Computed values

| crystal | symmetry | system | theory | computed minimum direct band gap [eV] | experiment |
|---|---|---|---|---|---|
| α-lead fluoride | - | - | PW91 | 4.579 | PbF2 (cubic, Fm-3m): band gap = 5.0 eV |
| Ge3Si | P3m1 | - | B3LYP | 1.250 | - |
| ordered Sn0.25Ge0.75Cl2 | P-6m2, #187 | - | r²SCAN+rVV10 | 2.417 | - |
| MgO (magnesium oxide) | - | - | GW (G0W0@LDA) | 7.510 | band gap = 7.8 eV (magnesia) |
| LaTaO4 (lanthanum tantalate) | P-4m2, #115 | - | HSE06 | 4.089 | - |
| Na2LaYO4 | C2/m, #12 | -2% [100] uniaxial strain | HSE06@PBE | 5.779 | - |
| WSeTe | P-3m1, #164 | biaxial ε_∥ = +1%, (0001) plane | HSE06@PBE | 1.587 | - |
| BaFI | F-43m, #216 | - | PBE+D3 | 4.813 | - |